First-principles data

ZrTiFeAl3 (R3m)
functional: rMS-RPBEl
N(E) within ~0.2 eV of E_F: 0.791 states/eV per atom
spin polarization near the Fermi level: 17.38 %
largest atomic spin magnetic moment: 2.124 Bohr magnetons

Ru2RhAg intermetallic (Pmmm)
functional: LDA
N(E) within ~0.2 eV of E_F: 1.214 states/eV per atom
Fermi velocity averaged over the Fermi surface: 3.437 10⁵ m/s